First-principles data

| Crystal | Symmetry | Case | Functional | Remark | Result |
|---|---|---|---|---|---|
| huanzalaite (magnesium tungstate) | - | tungsten-site hafnium, substituted fraction x = 1/8 | PBEsol | doubtful: two programs disagree under PBEsol | substitution energy 1.73 eV |
| Ga3InSr2S8 | P222 | - | r²SCAN | - | formation energy -1.31 eV/atom |
| MgZr2In | I4/mmm | - | r²SCAN | - | lattice constant a 4.427 Å; lattice constant c 8.910 Å; density 6.117 g/cm³; mean distance to the nearest neighbour 3.130 Å; shortest distance between two atoms 3.130 Å |
| Pt2TiTa2Se10 | P1 | neutral vacant platinum site (site 1 of 2), 30 atoms/cell | r2SCAN+D3(BJ) | - | mean outward shift of the defect site's first shell of neighbours -0.043 Å; largest shift of a host atom 0.584 Å |
| Hg3S2Se | P3m1 | - | PET-OMat-S+D3(BJ) (machine-learned potential) | without LO-TO splitting | highest zone-center phonon 267 cm-1 |
| Ga3In5Te4Se4 | Cm | free-standing 2D crystal, 2L | HSE06+D3(BJ) | doubtful | electron affinity 4.06 eV |
| K2RuBr6 | C2/m | - | BLYP | - | calculated band gap 0.00 eV |
| Sc4AsSe3 | I4/mmm | arsenic-site phosphorus, substituted fraction x = 1/4 | TM | - | density of states within about 0.4 eV of the Fermi level 0.489 states/eV per atom |